Crystal, Space group, Theory, ΔEf [eV per atom], measured
TlYS2, R-3m, r²SCAN+rVV10, -1.74, -
LuBi2O4Br, P4/mmm, DFT (r2SCAN), -2.15, -
dilead trioxide, P21/c, DFT (r2SCAN), -1.09, formation enthalpy = -491.7 kJ/mol (298 K)
BaLa2H7, I4/mmm, DFT (r2SCAN), -0.67, -
ScMnRh2, P4/mmm, DFT (r2SCAN), -0.80, -
LiCaP, Pnma, DFT (r2SCAN), -1.20, -
Fe12As5, R32, DFT (r2SCAN), 0.00, -
LiCaLaH6, P3, DFT (r2SCAN), -0.60, -
uranium difluoride dioxide, R-3m, DFT (r2SCAN), -3.47, "formation enthalpy = -1653.5 kJ/mol (single crystal, 298.15 K, solution calorimetry)"
half-Heusler magnesium silver antimonide, -, DFT (r2SCAN), -0.27, -
Cs3OCl, P63/mmc, DFT (r2SCAN), -1.58, -
Ac3SnI3, I4132, r²SCAN+rVV10, -1.37, -
MgCoGe, P4/nmm, DFT (r2SCAN), -0.21, -
MnCoGa, P3m1, DFT (r2SCAN), -0.19, -
ScSbS4, P-1, r²SCAN+rVV10, -0.89, -
KIn4, I4/mmm, DFT (r2SCAN), -0.25, -
Cs2HfO3, Cmcm, hybrid DFT (HSE06), -2.50, -
Zr4Fe4Ge7, I4/mmm, DFT (r2SCAN), -0.51, -
BaMg2RhH8, P42/mmc, DFT (r2SCAN), -0.46, -
ZnIn2SnO6, R3, DFT (r2SCAN), -1.77, -
plumbous oxide, P4/nmm, DFT (r2SCAN), -1.25, "formation enthalpy = -52.4 kcal/mol, or -1.136 eV/atom (red, II)"
Cd(NH2)I, Pmma, r²SCAN+rVV10, -0.45, -
Fe2P3O10, P21/m, r²SCAN+U, -2.25, -
Ce2Ru2Tl, Cmmm, DFT (r2SCAN), -0.43, -